Within r²SCAN+U, Cr1 Ge1 O5 Y1 (space group #55) is found to have an EFG V_zz (Ge) of 3.21 ×10²¹ V/m², a η of the EFG at Ge of 0.04, an absolute value of the nuclear quadrupole coupling constant of germanium of 15.2 MHz and a Ge NQR frequency ν_NQR (highest line) of 2.54 MHz.
Cu1 In1 S4 Si1 (space group #82) was studied in r²SCAN shifted to the HSE06 gap, where its refractive index n (λ → ∞) equals 2.41, its ion-clamped dielectric constant equals 5.82, its n at 589 nm equals 2.57, its Δn(λ → ∞) equals 0.055, its optical birefringence at 589 nm equals 0.069 and its Abbe's number equals 10.
Fe1 Ga12 Y4 (space group #229) was studied in r²SCAN, where its B_0 equals 82 GPa.
Ba2PtZn6Al (space group R-3m) was studied in r²SCAN, where its n(Ba 5p) per atom summed over filled states equals 6.0, its DOS-weighted average of E − E_F over occupied Ba 5p states equals -14.09 eV, its n(Pt 5d) per atom summed over filled states equals 9.4, its DOS-weighted average of E − E_F over occupied Pt 5d states equals -3.58 eV, its n(Zn 3d) per atom summed over filled states equals 10 and its DOS-weighted average of E − E_F over occupied Zn 3d states equals -7.52 eV.
beta-LaNiSb3 was studied in r²SCAN, where its DOS at E_F with SOC equals 0.28 per eV per atom.
Within r²SCAN, sodium perchlorate (space group #62) is found to have an electron mass parallel to the b-axis of 0.55 m0, an electron m* (∥ c) of 0.62 m0 and an electron effective mass m_e* along the a direction of 0.66 m0.
Within r²SCAN, Sn1 Y6 Zn5 (space group #65) is found to have a spectral reflectance R(λ) at 450 nm of 53 %, a spectral reflectance R(λ) at 550 nm of 53 %, a spectral reflectance R(λ) at 633 nm of 54 % and a spectral reflectance R(λ) at 650 nm of 54 %.
C1 S3 Se4 Y8 (space group #166) was studied in r²SCAN, where its bulk resistivity times mean free path along the axis where the product is largest equals 38.1 ×10⁻¹⁶ Ω m².
Within r²SCAN, SrEuCl2F2 (space group P4mm) is found to have a V/N of 19.6 Å³ per atom.
Within r²SCAN+rVV10, Mg3(TeO3)2Cl2 (space group C2/m) is found to have an electron mass parallel to the b-axis of 0.60 m0, a m_e* (13° from c*) of 0.97 m0 and a m_e* at 13° from a of 1.5 m0.
BaRh2(P2O7)2 (space group P-1) was studied in r²SCAN, where its second-order elastic constant C44 equals 38.0 GPa, its second-order elastic constant C55 equals 33.9 GPa, its second-order elastic constant C66 equals 50.8 GPa, its second-order elastic constant C14 equals -0.7 GPa, its second-order elastic constant C15 equals 2.1 GPa and its second-order elastic constant C16 equals 9.5 GPa.
Mg2RhAu (space group P4/mmm) was studied in r²SCAN, where its d_NN(Mg–Au) equals 2.75 Å and its d_NN(Mg–Rh) equals 2.75 Å.